Calculated properties

Calculations on a free-standing (010) film of 6 cation layers cut from antipolar orthorhombic (Pbca) HfO2 (indexed on a 10.0 × 5.2 × 5.0 Å cell, with 2 × (O replaced by NH) on each face per 50 Å² cell) with r²SCAN+rVV10 (remark: not checked against measurements; sensitive to the arrangement of H) yield a magnitude of the difference between its faces' vacuum levels of 0.00 eV.

With rev-vdW-DF2, we obtain for the band of the symmetric C-H stretch of CH3 bonded to Si (2 modes per cell) at the reacting site after the step O-H* + SiMe3(NC4H8) → O-SiMe2(NC4H8)* + CH4 on α-cristobalite SiO2(101) with 4.9 single silanols per nm² (1.6 nm² cell) (remark: not checked against measurements; the product may have lower forms) an infrared intensity (per cell, field normal to the surface) of 3.2 km/mol.

With CCSD(T)//ωB97X-D3(BJ), we obtain for the gas-phase dissociative electron attachment e⁻ + HfCl2(OiPr) → HfCl(OiPr) + Cl⁻ (remark: not checked against measurements; the spin-orbit correction may lower a closed shell slightly too much) a thermochemical threshold energy at 0 K of 1.46 eV.

Calculations on an O atom (bonded to 3 Ga; 3.05 Å from the defect) at an O vacancy with one H 2.1 Å away (charge -1; as H on metal; the missing O was bonded to 3 Ga; the metals nearest to the vacant site are Ga at 1.4 Å, Ga at 1.6 Å, Ga at 2.2 Å, Ga at 3.2 Å and Ga at 3.6 Å) in amorphous Ga2O3 with r2SCAN (remark: not checked against measurements; a learned potential made the glass; metals trap two of the electrons; without the cell's charged background, about 0.2 eV higher per unit of positive charge; with the core hole its sign may differ) yield an initial-state O 1s binding-energy shift (relative to its element's mean in the defect-free film) of 0.03 eV and an initial-state O 1s binding-energy shift (relative to the same atom without the defect) of -0.02 eV.